Task: estimate the HSE06@PBE result for a freestanding sheet of ordered HfS0.5Se1.5 (+3% biaxial strain in its plane).
Answer: calculated minimum vertical band gap 1.954 eV

Task: estimate the PBE0@PBE result for MgZnGeSiO6 (space group No. 146).
Answer: calculated minimum vertical band gap 6.044 eV

Task: estimate the HSE06@PBE result for a freestanding sheet of indium(I) chloride (on the lattice of InBr).
Answer: calculated minimum vertical band gap 3.632 eV

Task: estimate the HSE06@PBE result for LiAgTa2O6 (space group R3) (-1.5% biaxial strain in the (0001) plane, other dimensions held).
Answer: calculated minimum vertical band gap 4.140 eV